First-principles data

PBEsol gives tetragonal Li2CoMnO4 (I-4m2) an a-axis lattice constant of 3.970 angstrom, a c-axis lattice parameter of 8.198 angstrom, a density ρ of 4.928 g cm⁻³ and an average distance from each atom to its closest neighbor of 1.923 angstrom.
PBE predicts that orthorhombic PrCo2C2 (Fddd) has an a-axis lattice constant of 5.889 angstrom, a b of 8.905 angstrom and a c-axis lattice parameter of 9.070 angstrom.
PBEsol predicts that Ga3Al2BN6 (Cm) (at 2 GPa) has an a-axis lattice constant of 11.20 angstrom, a b of 3.044 angstrom, a c-axis lattice parameter of 7.307 angstrom, a density ρ of 4.952 g cm⁻³, an average distance from each atom to its closest neighbor of 1.791 angstrom and a smallest first-neighbour distance of boron of 1.606 angstrom.
PBE gives rhombohedral Cd2AlIn3O8 (R-3m) (+3.6% equibiaxial strain in (0001)) an a-axis lattice constant of 6.740 angstrom, a c-axis lattice parameter of 15.08 angstrom, a density ρ of 6.083 g cm⁻³, an average distance from each atom to its closest neighbor of 2.106 angstrom, a smallest first-neighbour distance of oxygen of 2.021 angstrom and a largest O–ligand distance in the first coordination shell of 2.315 angstrom.
PBE gives HfTi2O6 (C2) an a-axis lattice constant of 10.35 angstrom, a b of 5.792 angstrom, a c-axis lattice parameter of 6.458 angstrom, a density ρ of 3.177 g cm⁻³, an average distance from each atom to its closest neighbor of 1.834 angstrom and an interaxial angle β in the conventional cell of 90.63 deg.
PBE gives orthorhombic MoVC2 (Pmma) (+1.5% equibiaxial strain in (010)) an a-axis lattice constant of 5.606 angstrom, a b of 2.858 angstrom, a c-axis lattice parameter of 5.077 angstrom, a density ρ of 6.977 g cm⁻³, an average distance from each atom to its closest neighbor of 2.167 angstrom and a smallest first-neighbour distance of vanadium of 2.155 angstrom.
PBEsol predicts that WMoSi4 (Cmme) (+2% biaxial strain in the (010) plane) has an a-axis lattice constant of 4.617 angstrom, a b of 7.775 angstrom, a c-axis lattice parameter of 9.233 angstrom, a density ρ of 7.857 g cm⁻³, an average distance from each atom to its closest neighbor of 2.577 angstrom and a smallest first-neighbour distance of tungsten of 2.605 angstrom.
r2SCAN gives tetragonal CsLiCoF4 (P4/mmm) an a-axis lattice constant of 4.032 angstrom, a c-axis lattice parameter of 6.907 angstrom, a density ρ of 4.064 g cm⁻³ and an average distance from each atom to its closest neighbor of 2.159 angstrom.
PBE predicts that trigonal Na2SO (P31m) (+2% equibiaxial strain in (0001)) has an a-axis lattice constant of 7.319 angstrom, a c-axis lattice parameter of 4.800 angstrom, a density ρ of 2.104 g cm⁻³, an average distance from each atom to its closest neighbor of 2.058 angstrom, a smallest first-neighbour distance of sodium of 2.291 angstrom and a largest Na–ligand distance in the first coordination shell of 2.508 angstrom.
PBEsol predicts that orthorhombic Ag3Cu4Al5 (Cmm2) (at 20 GPa) has an a-axis lattice constant of 4.620 angstrom, a b of 8.107 angstrom, a c-axis lattice parameter of 8.350 angstrom, a density ρ of 7.567 g cm⁻³, an average distance from each atom to its closest neighbor of 2.421 angstrom and a smallest first-neighbour distance of aluminum of 2.386 angstrom.
PBE+U gives Ag2Mn2TeO6 (C2/m) an a-axis lattice constant of 5.583 angstrom, a b of 9.663 angstrom, a c-axis lattice parameter of 6.412 angstrom and an interaxial angle β in the conventional cell of 98.80 deg.
PBEsol predicts that monoclinic Ti3IrSi4 (Pm) has an a-axis lattice constant of 4.897 angstrom, a b of 3.762 angstrom, a c-axis lattice parameter of 6.138 angstrom, a density ρ of 6.584 g cm⁻³, an average distance from each atom to its closest neighbor of 2.472 angstrom and an interaxial angle β in the conventional cell of 91.58 deg.